Task: estimate the HSE06 on r2SCAN geometries result for an O atom (bonded to 2 Ga and 1 Zn; to 3 Ga and 1 Zn without the defect; 3.39 Å from the defect) at an O vacancy (charge +2; the missing O was bonded to 2 Ga and 1 Zn; nearest metals Ga at 1.8 Å, Zn at 2.0 Å, Ga at 2.1 Å, Ga at 3.3 Å and Ga at 3.7 Å) in amorphous InGaZnO4 of low density (5.53 g/cm³) (remark: such values missed their lab check; a learned potential made the glass).
Answer: electric quadrupole coupling constant C_Q of the O-17 nucleus 5.40 MHz

Task: estimate the a collision-limit estimate on r2SCAN-D4//PBE0-D3(BJ) result for the gas-phase reaction Mn(allyl)2 → Mn(allyl) + allyl (remark: not checked against measurements; a ground state's spin is unsure).
Answer: log₁₀ of the upper-bound high-pressure-limit rate coefficient in s⁻¹ at 200 °C -4.7, log₁₀ of the upper-bound high-pressure-limit rate coefficient in s⁻¹ at 300 °C -0.4 and log₁₀ of the upper-bound high-pressure-limit rate coefficient in s⁻¹ at 400 °C 2.6

Q: What does DD-RSH-CAM give for interstitial W in monoclinic As2Se3 [No. 12] (remark: a lower state may be missing; a further charge may be stable; this method missed its lab check)?
A: The highest stable charge state is 4 e.

Q: What does transition-state theory on RPBE//r2SCAN+rVV10 give for the etch step (*Si)3Si• + BCl3(g) → (*Si)3SiCl + BCl2(g) (the dangling bond taking Cl from BCl3) on Si(111), with one F on each top Si atom (1.15 nm² cell) (remark: r2SCAN+rVV10 missed its lab check on barriers; semilocal DFT tends to lower or remove radicals' barriers; the products lie above the transition state)?
A: The log10 r (r in s⁻¹ per free site) from the gas phase at 1 Torr, 25 °C is -18.8, the log10 r (r in s⁻¹ per free site) from the gas phase at 1 Torr, 250 °C is -9.7 and the log10 r (r in s⁻¹ per free site) from the gas phase at 1 Torr, 600 °C is -4.6.

Q: What does r2SCAN+rVV10//rev-vdW-DF2 give for the reaction SiFCH3* → SiCH3* + F* on Ir(111) (remark: not checked against measurements)?
A: The ΔEr (each adsorbed species calculated separately) is 1.02 eV.

Task: estimate the HSE06 on r2SCAN geometries result for Si substituting for Ge at the 90° Shockley partial in cubic Ge [No. 227] (Burgers vector 1/6⟨112⟩, line along ⟨110⟩, glide plane (111), core structure: glide set, with the double-period reconstruction, one defect per 16.1 Å of line) (remark: the same calculation in r2SCAN missed its lab check in Si; an electronic state is unsure).
Answer: defect–dislocation binding energy at EF = EV + 0.04 eV, positive for attraction 0.08 eV and defect–dislocation binding energy at EF = EV + 0.61 eV, positive for attraction 0.08 eV

Q: What does PBEsol give for amorphous solid Rh80N20 (from a melt-quench simulation) (remark: some light atoms bonded to each other; a learned potential made the glass)?
A: The typical N–N nearest-neighbor distance is 2.96 Å, the characteristic distance from N to its nearest Rh neighbour is 1.91 Å and the typical Rh–Rh nearest-neighbor distance is 2.58 Å.

Q: What does r2SCAN on r2SCAN+rVV10 geometries give for an F atom (bonded to 3 Mo of the surface; one of 2 alike) of reacted XeF2 (split into Xe (with no bond to the surface) and 2 × F (on Mo)) on Mo(110) with half a monolayer of O adsorbed at three-fold hollows in a (2×1) pattern (adsorption density 0.89 nm⁻²) (remark: other products may be lower)?
A: The ground-state QTAIM charge of F is -0.72 e, the q_Bader(F) with the core hole (hole charge included) is -0.06 e and the Bader electrons gained by the adsorbate upon core-hole creation (overestimates the charge transfer) is 0.36.

Task: estimate the r2SCAN+rVV10 result for the reaction [C4H11O3Si]* + Mo(CO)6 → [C4H11O3Si]Mo(CO)5* + CO at a full inhibitor layer of butyltrihydroxysilane (bound by Si(nBu)(OH)3 → SiC4H11O3* + ½ H2; 5.4 per nm²), less one molecule per cell, on bare W(110) surface (1.48 nm² surface unit cell) (remark: not checked against measurements; from a constrained structure, not a true saddle; the reference layer relaxed to a lower form; the top may be a constrained point on the way into the layer).
Answer: apparent activation energy relative to the separated reactants 2.12 eV

Task: estimate the transition-state theory on optB88-vdW//r2SCAN+rVV10 result for the reaction HfCl4 → HfCl3* + Cl* at a full inhibitor layer of ethanol (bound by EtOH → C2H5O* + ½ H2; 4.2 per nm²), less one molecule per cell, on bare Pt(111) surface (surface cell area 1.67 nm², p = 10 Pa) (remark: not checked against measurements; a lower path may exist; from a constrained structure, not a true saddle; the inhibitors move aside, over an unknown barrier; with estimated vibrations).
Answer: Arrhenius activation energy Ea with the adsorbed state as initial state, T = 250 °C 0.84 eV, common logarithm of the forward reaction rate coefficient (per second, from the adsorbed state) at 250 °C 5.0, log10 kr (reverse reaction, kr in s⁻¹) at 250 °C 11.8 and log₁₀ of the forward reaction rate per surface site (s⁻¹) at 250 °C, back reaction ignored 4.1

Task: estimate the transition-state theory on r2SCAN+rVV10 (no better than guessing on published processes) result for the initial uptake of diethylzinc after the inhibitor (dimethylamino)trimethylsilane (100 Pa; a full layer wherever it stays) on bare Mo(110) versus amorphous SiO2 with 4.1 OH per nm² (precursor at 10 Pa) (remark: this method missed its lab check on sticking probabilities; first steps on ideal surfaces, not a film's selectivity; one patch of a glass that a learned potential made; the slab has a lower form; this approach missed its lab check on selectivity; uptake on Mo(110) may be too high; uptake on SiO2 may be too high).
Answer: base-10 logarithm of the uptake rate on Mo(110) relative to SiO2 at 150 °C 10.6 and base-10 logarithm of the uptake rate on Mo(110) relative to SiO2 at 250 °C 9.7

Task: estimate the transition-state theory on r2SCAN+rVV10 (no better than guessing on published processes) result for the initial uptake of HfCl4 after the inhibitor (dimethylamino)trimethylsilane (100 Pa; a layer with a one-molecule gap in each cell wherever it stays) on a-MoO3 (4.1 OH/nm², model of Mo native oxide) vs. a-SiO2 (4.1 OH/nm²) (p_precursor = 10 Pa) (remark: this method missed its lab check on sticking probabilities; first steps on ideal surfaces, not a film's selectivity; one patch of a glass that a learned potential made; the slab has a lower form; this approach missed its lab check on selectivity; uptake on SiO2 may be too high; uptake on oxidised Mo is rough).
Answer: base-10 logarithm of the oxidized-Mo-to-SiO2 uptake rate ratio at 150 °C 1.5

Q: What does PBEsol ΔSCF on r2SCAN+rVV10 geometries give for an O atom (in C10H14IrO4; bonded to C; accepting 2 H bonds from O) of the adsorbed product of the step O-H* + Ir(acac)3 → O-Ir(acac)2* + Hacac on hydroxyl-covered (0001) face of alpha-Al2O3 bearing 15.3 bridged OH groups per square nanometre (adsorption density 0.73 nm⁻²) (remark: its lab check passed, but had no case like this; the product may have lower forms)?
A: The O 1s core-level binding energy (CLBE, from the surface's pre-adsorption vacuum level, aligned to one measured peak) is 534.89 eV and the ΔBE(O 1s) vs. the substrate peak is 0.55 eV.

Q: What does r2SCAN with HSE06 band edges give for Sb on the Y site in Y3Al5O12 garnet (Δμi = 0 for all elements, relative to the elemental phases) (remark: not checked against measurements)?
A: The formation energy for EF in the middle of the band gap is 7.82 eV and the lowest-formation-energy charge state at midgap is 0.00 e.

Task: estimate the DD-r2SCAN result for a S substitutional in cubic C [No. 227] (lowest-energy configuration for each charge state).
Answer: (2+/1+) CTL above the VBM 2.54 eV, pressure coefficient of ε(+2/+1) − EV 3 meV/GPa and pressure coefficient of the energy separation from the (+2/+1) level up to the CBM 3 meV/GPa

Q: What does PBE0-D3(BJ)//ωB97X-D3(BJ) give for the reaction SnCl3(g) → SnCl2(g) + Cl(g) (remark: not checked against measurements)?
A: The D_0 is 1.91 eV.

Task: estimate the harmonic transition-state theory on optB88-vdW//rev-vdW-DF2 result for the reaction Ti(CH3C(CH2)CH3)Br3* → TiBr3* + CH3C(CH2)CH3* on Al-terminated γ-TiAl(110) (remark: the same calculation in rev-vdW-DF2 missed its lab check on barriers; the barrier may be far too high, as the path may not begin at the reactant's lowest pose; no saddle, as the path falls straight to the products).
Answer: log10 of the forward rate constant in s⁻¹ at 200 °C 11.0, log10 of the forward rate constant in s⁻¹ at 300 °C 11.6, log10 of the forward rate constant in s⁻¹ at 400 °C 12.0 and log10 of the backward rate constant in site⁻¹ s⁻¹ at 300 °C and unit coverages 8.4

Q: What does r2SCAN + Boltzmann transport with a constant mean free path give for hexagonal NiPdP [No. 189] (r²SCAN geometry) (remark: not checked against measurements)?
A: The Δρ⊥/ρ0 (orbital, averaged over three axes, Bλ = 100 T·nm) is 2.0 %, the Δρ⊥/ρ0 (orbital, averaged over three axes, Bλ = 1000 T·nm) is 51 %, the three-axis-averaged longitudinal orbital magnetoresistance at Bλ = 100 T·nm is 1.0 % and the three-axis-averaged longitudinal orbital magnetoresistance at Bλ = 1000 T·nm is 21 %.

Task: estimate the DLPNO-CCSD(T)/CBS//B3LYP-D4 plus ωB97M-V/SMD solvation result for the aqueous H2O + Hf(OH)3(OAl(OH)2(H2O)) reaction that gives Al(OH)3(H2O) + Hf(OH)4 (1 mol dm⁻³ in pure water, undissociated forms, no explicit solvent) (remark: checked against only a few measurements).
Answer: ΔrG(25 °C) 16.6 kJ/mol

Task: estimate the harmonic transition-state theory on r2SCAN+rVV10//rev-vdW-DF2 result for the reaction Ta((CH3)3CN)(N(CH3)2)3* + H* → Ta((CH3)3CN)(N(CH3)2)2* + HN(CH3)2* on Si-terminated TaSi2(10-12) (remark: the same calculation in rev-vdW-DF2 missed its lab check on barriers; the saddle is only one stage's, and another may be higher; DFT didn't follow the whole path).
Answer: log10 of the site-normalized forward rate constant in s⁻¹ at unit coverages, 200 °C -1.6, log10 of the site-normalized forward rate constant in s⁻¹ at unit coverages, 300 °C 1.1, log10 of the site-normalized forward rate constant in s⁻¹ at unit coverages, 400 °C 3.0 and log10 of the backward rate constant in site⁻¹ s⁻¹ at 300 °C and unit coverages -9.1

Task: estimate the LAK on r2SCAN geometries result for an O atom (bonded to 1 In and 3 Zn; 2.96 Å from the defect) at an O vacancy holding one H (charge -1; as H on metal; the missing O was bonded to 2 In and 1 Zn; nearest metals In at 1.6 Å, In at 2.1 Å, In at 2.2 Å, Zn at 2.6 Å and Zn at 3.1 Å) in amorphous In-Ga-Zn-O (In:Ga:Zn = 3:1:1) (remark: such values missed their lab check; a learned potential made the glass; it may ionize in a larger cell; metals trap two of the electrons, and in HSE06 such forms are almost never as stable as charge +1).
Answer: electric quadrupole coupling constant C_Q of the O-17 nucleus -3.29 MHz

Q: What does PBEsol give for amorphous solid CoAl (melt-quenched, begun with parallel moments) (remark: a learned potential made the glass)?
A: The min. Al–Al NN distance is 2.44 Å, the shortest Al–Co nearest-neighbor distance is 2.22 Å and the min. Co–Co NN distance is 2.20 Å.

Task: estimate the PBE0-D3(BJ)/SMD//B3LYP-D4 result for Si–N bond cleavage by OH⁻ at Si(OH)2-NH in the Si(OH)2NH(SiH2NH)2 ring (silicon nitride cluster model) in aqueous solution (3 additional explicit water molecules, 1 M etchant, associative mechanism) (remark: this method missed its lab check; the change with temperature is unreliable; ωB97M-V's Si-N barriers are far below those from measured etch rates).
Answer: log10 of the pseudo-first-order Eyring rate constant per bond in s⁻¹ at 80 °C and 1 mol/L etchant 3.4

Q: What does r2SCAN ΔSCF give for a Zn atom (neighbours O at 1.92, 1.99 and 2.02 Å; H at 1.64 Å; nearest metal Zn at 2.90 Å; 1.64 Å from the defect) at interstitial H (charge -1; as H on metal; nearest metals Zn at 1.6 Å, Zn at 1.7 Å, Zn at 2.9 Å, Ga at 3.0 Å and Zn at 3.2 Å) in amorphous gallium zinc oxide with an atomic Ga:Zn ratio of 1:2 (remark: not checked against measurements; a learned potential made the glass; usually not the lowest form at this charge; without the cell's charged background, about 0.2 eV higher per unit of positive charge)?
A: The Zn 2p core-level shift (CLS) from the mean Zn binding energy in the pristine film is 0.31 eV.

Q: What does rev-vdW-DF2//PBE0-D3(BJ) give for the gas-phase reaction CH2CHC(O)CHCHCCH → CHCCHCHCO + CH2CH (remark: not checked against measurements)?
A: The reaction enthalpy ΔrH at T = 298 K is 345.0 kJ/mol.

Task: estimate the r2SCAN result for an N vacancy near the interface of Si3N4 on the polar faces of Al0.25Ga0.75N (2.3 Å into the amorphous Si3N4 from interface 2, the N face, (000-1), of Al0.25Ga0.75N against Si3N4, at a site bonded to 3 Si) (remark: one site in one model; the defect moves or rebonds away from this site; a nearby site is lower; a lower state of another sort isn't counted; includes a wider rearrangement of the stack; not converged with the cell's size; the same calculation in HSE06 missed its lab check).
Answer: U_eff (q = +2) -2.05 eV

Q: What does HSE06 give for interstitial Ti in B-Ta2O5 (remark: a lower state may be missing; less sure for a partly filled d or f shell; a charge may not be stable; the host's gap is unsure; this method missed its lab check)?
A: The (3+/2+) CTL above the VBM is 3.98 eV, the (3+/2+) CTL below the CBM is 0.78 eV, the (2+/1+) CTL above the VBM is 4.22 eV, the (2+/1+) CTL below the CBM is 0.54 eV, the (1+/0) CTL above the VBM is 4.41 eV and the (1+/0) CTL below the CBM is 0.35 eV.

Task: estimate the scalar-relativistic CCSD(T) result for an isolated pair of neutral Sc and Lu atoms (lowest electronic state found, relative to the separate atoms) (remark: not checked against measurements).
Answer: energy relative to the separated atoms at R = 1 Å 133.9 eV, energy relative to the separated atoms at R = 1.1 Å 86.23 eV, energy relative to the separated atoms at R = 1.2 Å 56.36 eV, energy relative to the separated atoms at R = 1.3 Å 37.35 eV, energy relative to the separated atoms at R = 1.4 Å 24.86 eV and energy relative to the separated atoms at R = 1.5 Å 16.59 eV

Task: estimate the r2SCAN+rVV10 result for the reaction InCl3(NMe3)* + NMe3(g) → InCl3(NMe3)2* at a top In atom (originally bonded to 5 O) on clean (111) surface of bixbyite In2O3 (surface unit cell of 1.78 nm²) (remark: not checked against measurements; a state may be metastable).
Answer: reaction energy for uptake of the ligand -0.17 eV

Q: What does r2SCAN-D4//ωB97X-D3(BJ) give for gaseous Mo(NtBu)2Cl2 (name: bis(tert-butylimido)dichloromolybdenum) (remark: not checked against measurements)?
A: The vertical ionization energy is 8.45 eV, the AIE is 7.82 eV, the electron affinity at the fixed neutral geometry is 0.73 eV, the electron affinity E(optimized neutral) − E(optimized anion) is 1.52 eV and the vertical detachment energy of the anion is 1.95 eV.

Task: estimate the HSE06 ΔSCF on r2SCAN geometries result for P on the N site in GaN (charge 0, atom: Ga with 3 N at 1.94 Å and 1 P at 2.20 Å, 2.2 Å from the defect) (remark: such values missed their lab check, which had only other elements).
Answer: binding-energy shift of the Ga 2p photoemission peak from its position in the defect-free material -0.14 eV

Task: estimate the r2SCAN result for an O atom (neighbours In at 2.12 Å (which has 4 O), In at 2.19 Å (5 O), In at 2.27 Å (7 O), In at 2.28 Å (5 O); 2.64 Å from the defect) at an O vacancy (charge +1; the missing O was bonded to 2 In and 1 Ga; nearest metals Ga at 2.0 Å, In at 2.1 Å, In at 2.2 Å, Ga at 3.7 Å and In at 3.7 Å) in amorphous In-Ga oxide (In:Ga = 1:1) (remark: a learned potential made the glass; this form is never the stable one in HSE06).
Answer: s-orbital spin population in the atom's PAW sphere 0.008 electrons and p-electron spin moment of the atom within its PAW sphere 0.060 electrons